DFT results

Task: estimate the ωB97M-V//PBE0-D3(BJ) result for gaseous WCl5(OH2).
Answer: ground-state spin multiplicity (2S+1) 2

Task: estimate the a collision-limit estimate on ωB97M-V//PBE0-D3(BJ) result for the gas-phase reaction ZnCl(acac) → Zn(acac) + Cl (acac: acetylacetonato) (remark: not checked against measurements).
Answer: upper-limit estimate of log10(k_∞ / s⁻¹) at T = 200 °C -32.7, upper-limit estimate of log10(k_∞ / s⁻¹) at T = 300 °C -24.0 and upper-limit estimate of log10(k_∞ / s⁻¹) at T = 400 °C -17.9

Task: estimate the transition-state theory on r²SCAN+rVV10 result for the reaction O-H* + Ir(acac)3 → O-Ir(acac)2* + Hacac (Ir(acac)3 = tris(acetylacetonato)iridium) at a full inhibitor layer of (dimethylamino)trimethylsilane (bound by SiMe3(NMe2) + H* → SiC3H9* + C2H7N; 0.7 per nm²) on methylated amorphous SiO2 with 2.8 Si-CH3/nm² and 1.4 OH/nm² (model of SiOCH) (1.45 nm² supercell, gas pressure 10 Pa) (remark: not checked against measurements; one patch of a glass that a learned potential made; the slab may have a lower form; with estimated vibrations).
Answer: log10 of the back-reaction rate constant in s⁻¹ at 250 °C 4.7, Arrhenius desorption energy E_des of the gaseous product, T = 250 °C 1.63 eV, log10 A (s⁻¹) for desorption of the gaseous product at 250 °C 17.8 and log10 of the desorption rate constant of the gaseous product in s⁻¹ at 250 °C 2.1

Task: estimate the harmonic transition-state theory on r²SCAN+rVV10//rev-vdW-DF2 result for the reaction Al(CH3CH(CH2)CH3)3* + CuI* → Al(CH3CH(CH2)CH3)3I* + Cu* on Al-terminated θ-CuAl2(001) (remark: the same calculation in rev-vdW-DF2 missed its lab check on barriers; only an estimate, as no saddle converged; further bonds break past the saddle).
Answer: log10 of the forward rate coefficient in s⁻¹ per surface site at 200 °C, for unit coverages of the reactants -7.9, log10 of the forward rate coefficient in s⁻¹ per surface site at 300 °C, for unit coverages of the reactants -4.5 and log10 of the forward rate coefficient in s⁻¹ per surface site at 400 °C, for unit coverages of the reactants -2.1

Task: estimate the HSE06-D3//r²SCAN+rVV10 result for AlMe2Cl adsorbed on AlN(10-10), with one NH2 on each top Al and one H on each top N (molecularly adsorbed at 1.08 per nm²) (remark: not checked against measurements; counts from the monomer, though the vapour can be largely dimers).
Answer: adsorbate binding energy E_b (more negative = stronger binding) -1.94 eV

Q: What does PBEsol on rescaled r²SCAN geometries give for a freestanding [100]-oriented nanowire, 0.45 nm in diameter, of cubic Cu [No. 225] (5 atoms per unit cell, T = 300 K, transport along the wire axis) (remark: not checked against measurements; very sensitive to the Fermi level)?
A: The ballistic quantum conductance at ΔE_F = -0.2 eV is 1.20 G₀, the ballistic quantum conductance at ΔE_F = -0.1 eV is 1.02 G₀, the ballistic quantum conductance at ΔE_F = +0.1 eV is 2.86 G₀ and the ballistic quantum conductance at ΔE_F = +0.2 eV is 3.01 G₀.

Q: What does r²SCAN give for wurtzite AlN with B on 25% of the cation sites, with the dopants confined to every second basal plane (stress-free, Al36B12N48 cell, uniform polarization reversal through the layered hexagonal structure) (remark: the same calculation in r2SCAN+rVV10 missed its lab check; real films switch at far lower fields)?
A: The E_c (intrinsic, max. path slope, forward) is 70.2 MV/cm and the intrinsic switching field from the maximum slope of the energy path, backward is 65.7 MV/cm.

Task: estimate the rev-vdW-DF2 result for subsurface interstitial O under the Si-terminated C54-TiSi2(111) surface (axes a < b < c, 1.5 O atoms/nm², most stable site 2.15 to 4.3 Å deep) (remark: the clean surface is partly reconstructed).
Answer: wavenumber ν̃ of the lowest of three localised oxygen vibrations in a static lattice 329 cm-1, middle of the three vibrational frequencies of O (host atoms fixed) 411 cm-1 and vibrational wavenumber of O in the frozen host (highest of its three modes) 536 cm-1

Q: What does RPBE//rev-vdW-DF2 give for splitting of adsorbed cyclo[CH(SiH2)CHCHCHCH] into adsorbed Cp and adsorbed SiH2 on the Si-terminated (110) facet of Mo3Si?
A: The activation energy (E_a) relative to the adsorbed reactant state is 0.23 eV.

Q: What does HSE06 + Boltzmann transport with a constant mean free path give for YCd3 [Cmcm] (r2SCAN structure, axes c < a < b) (remark: the same calculation in r2SCAN missed its lab check; the mean Hall coefficient's sign depends on the scattering that is assumed)?
A: The ordinary R_H (B ∥ a, B → 0, 295 K) is -0.930 ×10⁻¹⁰ m³/C, the low-field ordinary Hall constant at 295 K for a field applied along the b direction (positive if hole-like) is -0.141 ×10⁻¹⁰ m³/C, the low-field ordinary Hall coefficient R_H at 295 K for B ∥ c is 4.13 ×10⁻¹⁰ m³/C and the 295 K ordinary Hall coeff. (low field, avg. over directions, − for electrons, + for holes) is 1.02 ×10⁻¹⁰ m³/C.

Task: estimate the HSE result for a substitutional Al impurity adjacent to a substitutional Au impurity (Al_Si–Au_Si) in diamond cubic Si (net magnetization 1 μB (q = -1), 0 μB (q = -2)) (remark: such barriers missed their lab check, and real ones can be far lower).
Answer: classical e⁻ capture barrier (CCD curve crossing, q_initial = -1) 0.00 eV, ΔE_b for e⁻ capture (Marcus), initial charge state -1 0.00 eV and Marcus barrier for valence-band hole capture by the -2 charge state 1.38 eV

Q: What does optB86b-vdW on r²SCAN geometries give for substitutional Ru on the Si site (Ru_Si) in tetragonal MoSi2 [No. 139] (remark: not checked against measurements; may not be converged with the cell's size)?
A: The Ru impurity formation energy, referenced to bulk Ru and bulk Si is 3.31 eV.

Task: estimate the transition-state theory on rev-vdW-DF2//r²SCAN+rVV10 result for bis(ethylcyclopentadienyl)ruthenium adsorbed on a full inhibitor layer of aniline (bound by aniline + OH* → C6H6N* + H2O; 3.6 per nm²), less one molecule per cell, on wurtzite CoO(0001) with 5.7 bridging OH per nm² (a model of cobalt's native oxide) (1.40 nm² cell) (remark: not checked against measurements; the reference layer relaxed to a lower form; this method nearly closes the oxide's gap; with estimated vibrations).
Answer: Arrhenius activation energy for molecular desorption (250 °C) 0.89 eV, log10 of the first-order rate constant for molecular desorption in s⁻¹ at 150 °C 7.6, log10 of the first-order rate constant for molecular desorption in s⁻¹ at 250 °C 9.7 and log10 of the first-order rate constant for molecular desorption in s⁻¹ at 350 °C 11.0

Task: estimate the PBEsol on HSE06 geometries result for B on C's site in 4H-SiC [P63mc] (4H polytype, charge 0, spin 1/2, on the quasi-cubic site of C, about C1 symmetry, nucleus: Si with 3 C at 1.89 to 1.90 Å and 1 B at 1.92 Å, 1.92 Å from the atom with the most spin, mean of 2 alike) (remark: the isotropic part lacks core polarization).
Answer: ²⁹Si isotropic hyperfine coupling constant 13.3 MHz and ²⁹Si anisotropic hyperfine parameter b (with A∥ = a + 2b) 0.30 MHz

Q: What does ωB97M-V//r²SCAN+rVV10 give for the reaction Mg(C5H5)2(g) → MgC5H5* + C5H5* (dissociative adsorption; MgC5H5 goes to the Ga atom and C5H5 to the N atom) at two bonded surface atoms (bare Ga and bare N) on clean GaN(11-20) (1.14 nm² cell) (remark: r2SCAN+rVV10 missed its lab check on barriers; a higher saddle may lie on the way; a lower path may exist; crowded by its periodic images; one fragment hasn't reached its own site; the saddle covers only a later part of the step; the saddle covers only part of the step)?
A: The activation energy relative to the initial point of the path is 1.29 eV, the apparent activation energy (TS relative to the separated reactants) is -0.40 eV, the reverse barrier is 1.06 eV and the overall energy barrier (largest rise from any state to a later one) is 1.29 eV.

Q: What does optB88-vdW//rev-vdW-DF2 give for the dissociation of Mo(NH3)(CO)3* into Mo(CO)3* and NH3* on Mo/N-terminated β-Mo2N(001) (remark: this method puts whole depositions too far uphill; the program warned about an electronic state)?
A: The reaction energy relative to isolated adsorbed species, without coadsorbate interactions is 0.20 eV.

Q: What does r²SCAN give for SnO2 (P42/mnm) doped on the Sn site at an atomic ratio Ce/(Ce + Sn) = 3.12% (8.6×10²⁰ cm⁻³) (periodically repeated neutral dopants, lattice constants fixed at the undoped r2SCAN values) (remark: not checked against measurements)?
A: The mean stress-free linear lattice strain is 0.308 %, the (c − c₀)/c₀ expected on cell optimisation is 0.396 %, the relative linear expansion perpendicular to c expected on cell optimization is 0.264 %, the ratio of linear lattice strain to dopant concentration, ε/N is 3.57 Å³ and the calculated ΔE_g from dopant-induced strain only is -0.111 eV.

Task: estimate the harmonic transition-state theory on optB88-vdW//rev-vdW-DF2 result for the dissociation of adsorbed SiCl(CH3)2 into adsorbed Si(CH3)2 and Cl on Co(0001) (remark: the same calculation in rev-vdW-DF2 missed its lab check on barriers).
Answer: decadic logarithm of the forward rate coefficient in s⁻¹ at 200 °C 11.8, decadic logarithm of the forward rate coefficient in s⁻¹ at 300 °C 11.9, decadic logarithm of the forward rate coefficient in s⁻¹ at 400 °C 12.0 and 300 °C reverse rate constant per site at unit coverages, log10(k/s⁻¹) 8.7

Q: What does LAK on r²SCAN geometries give for an In atom (bonded to 6 O at 2.01 to 2.29 Å) in amorphous InGaZnO4 (cooled at 3 K/ps) (defect-free, quenched sample 8) (remark: such values missed their lab check, which had only other elements; a learned potential made the glass)?
A: The ¹¹⁵In C_Q is -303 MHz.

Task: estimate the HSE06 + Boltzmann transport with a constant mean free path result for CsCl-type OsHf (cell and coordinates from the r²SCAN meta-GGA) (remark: the same calculation in r2SCAN missed its lab check).
Answer: effective carrier density derived from the magnitude of the averaged Hall coefficient at 295 K 0.779 ×10²² cm⁻³ and Hall mobility μ_H at 295 K per nanometer of mean free path 2.21 cm² V⁻¹ s⁻¹

Task: estimate the r²SCAN ΔSCF on r²SCAN+rVV10 geometries result for a Cl atom (bonded to Si and Co of the surface; one of 2 alike) of reacted Cl2 (split into 2 × Cl (on Co and Si)) on bare CoSi2(111), ending in a Si-Co-Si trilayer (coverage 0.91 per nm²) (remark: its lab check passed, but had no case like this; other products may be lower).
Answer: Cl 2p3/2 XPS peak position on a Fermi-referenced binding-energy scale calibrated with one measured line 198.73 eV

Task: estimate the r²SCAN-D4//PBE0-D3(BJ) result for the gas-phase reaction SiMe3(OtBu) → SiMe3(OH) + Me2C=CH2 (remark: not checked against measurements).
Answer: single-step barrier height in enthalpy at 298 K 215.2 kJ mol⁻¹

Task: estimate the RPBE//rev-vdW-DF2 result for the surface reaction Al(C2H5)3Cl* + Ta(CH3)3Cl* ⟶ Ta(C2H5)(CH3)3Cl* + Al(C2H5)2Cl* on the Al-terminated Al3Ta(110) slab (remark: this method puts whole depositions too far uphill).
Answer: reaction energy relative to isolated adsorbed species, without coadsorbate interactions 0.87 eV

Q: What does rev-vdW-DF2//r²SCAN+rVV10 give for the etch reaction CdF2(s) + CH3COOH(g) → CdF(CH3COO)(g) + HF(g) of crystalline CdF2 [Fm-3m] (remark: only r2SCAN+rVV10 has a lab check's verdict)?
A: The overall reaction energy per removed atom is 2.25 eV.

Task: estimate the r²SCAN result for an H atom (of a hydroxyl; nearest O at 0.978 and 2.04 Å; its O has Ga at 1.87 Å (which has 4 O), In at 2.21 Å (5 O)) at interstitial H (charge -1; as a hydroxyl; nearest metals Ga at 2.5 Å, In at 2.7 Å, Ga at 3.2 Å, In at 3.2 Å and Ga at 3.5 Å) in amorphous In-Ga-Zn oxide (In:Ga:Zn = 2:2:1) (remark: such values missed their lab check, which had only other elements; a learned potential made the glass; it may ionize in a larger cell; metals trap two of the electrons, and in HSE06 such forms are almost never as stable as charge +1; includes a lasting rearrangement of the glass).
Answer: ²H quadrupole coupling constant C_Q 0.260 MHz and quadrupolar asymmetry 0.05

Q: What does GGA-PBEsol give for tetragonal (P42/nmc) HfO2 with Sc on 6.25% of the cation sites and compensating vacancies on 1.56% of the O sites (clamped to the polar phase's (001) plane at -3% biaxial strain, in its own lowest orientation, one quasi-random Hf30Sc2O63 cell) (remark: not checked against measurements)?
A: The average ion-clamped dielectric constant ε_∞ is 5.17.

Task: estimate the r²SCAN result for Hf on In's site in wurtzite InN [P63mc].
Answer: hafnium Bader net charge at a total defect charge of +1 2.35 e

Task: estimate the rev-vdW-DF2 result for adsorbed CHCCHCHCC on Mo(110).
Answer: net charge of the adsorbed species by Bader analysis -2.37 e, work function shift on adsorption at 1 adsorbate per 1.12 nm² -0.35 eV and wavenumber of the stiffest harmonic adsorbate mode 3048 cm-1

Task: estimate the HSE result for substitutional C on the O site adjacent to substitutional Si on the Hf site (C_O–Si_Hf) in monoclinic HfO2 (lowest-energy structure taken separately for each charge) (remark: not checked against measurements).
Answer: E(+3/+2) - E_VBM 2.67 eV, linear pressure coefficient of ε(+3/+2) − E_VBM -18 meV/GPa and pressure coefficient of E_C − ε(+3/+2) 19 meV/GPa

Q: What does rev-vdW-DF2 give for gaseous AlC6H16N, the monomer of Al2(NiPr2)2H4 (from the crystal with space group C2/c, 2 formula units per primitive cell)?
A: The dipole moment μ is 1.41 D and the lowest vibrational frequency in the harmonic approximation is 45 cm-1.

Task: estimate the rev-vdW-DF2 result for the dissociation of adsorbed CCHCHC(CH)CHC into adsorbed CCHCHC(C)CHC and H on Rh(111) (remark: not checked against measurements).
Answer: reaction energy relative to isolated adsorbed species, without coadsorbate interactions -0.15 eV

Q: What does HSE06 ΔSCF on r²SCAN geometries give for an In atom (with a share of the trapped electrons; neighbours O at 2.19, 2.23, 2.35, 2.45 and 2.55 Å; nearest metal Zn at 2.72 Å; 2.04 Å from the defect) at an O vacancy (charge 0; the missing O was bonded to 1 In, 1 Ga and 1 Zn; nearest metals Zn at 1.7 Å, In at 2.0 Å, Ga at 2.6 Å, Zn at 3.2 Å and Ga at 3.6 Å) in amorphous In-Ga-Zn-O (In:Ga:Zn = 1:3:2) (remark: not checked against measurements; a learned potential made the glass)?
A: The In 3d binding energy relative to the average for indium in the defect-free film is -0.69 eV.